At the SevenNet-l3i5 (machine-learned potential) level, the trigonal RbMgIrCl6(11-20) surface (space group P312) (9.4 Å film) shows a surface energy of 0.27 J/m2.
According to HSE, a Br(S) center in hexagonal YTlSSe (space group P63mc) (1 in 8) (remark: doubtful: the moment doesn't fit the electron count, so bands are partly filled on this k-mesh) has a calculated widest gap near the Fermi level of 1.433 eV, a calculated gap between filled and empty levels of 0.000 eV, a net spin moment of the cell of 0.500 μB and a largest spin moment on one atom of 0.042 μB.
According to HSE, an Al(Ga) center in monoclinic Ti3Zn2Ga (space group C2/m) (1 in 6) has a density of states within about 0.4 eV of the Fermi level of 0.639 states/eV per atom.
According to DD-RSH-CAM, a Zr(Hf) center in monoclinic Ba2HfSe4 (space group P21/m) (1 in 4) has a calculated widest gap near the Fermi level of 3.680 eV and a calculated gap between filled and empty levels of 3.680 eV.
According to GW (G₀W₀@HSE06), tetragonal Ba3SiO5 (space group I4/mcm) has a calculated widest gap near the Fermi level of 5.592 eV and a calculated gap between filled and empty levels of 5.592 eV.
According to HSE, the tetragonal CoCu3Al(1 1 0) surface (space group I4mm) (5.6 Å film) (remark: doubtful: the result may owe much to the strain of another method's geometry) has a net magnetic moment of 0.45 μB/atom.
At the MACE-MPA-0 (machine-learned potential) level, the tetragonal Co3Pt4Cu(1 1 0) surface (space group P4/mmm) (7.6 Å film) shows a surface energy of 1.96 J/m2.
According to HSE, the cubic V(1 1 1) surface (space group Im-3m) (7.7 Å film) (remark: doubtful: it includes the strain energy of another functional's geometry) has a surface energy of 2.84 J/m2. In experiments on V (bcc, Im-3m), the mean surface energy is 2.5 J/m².